Calculations on B1 PSc (at the r2SCAN equilibrium geometry) with r2SCAN + Boltzmann transport with a constant relaxation time (remark: this method missed its lab check on Hall coefficients for a constant mean free path; the mean Hall coefficient's sign depends on the scattering that is assumed) yield an ordinary weak-field Hall coefficient at 295 K (negative if electron-like) of -0.889 ×10⁻¹⁰ m³/C.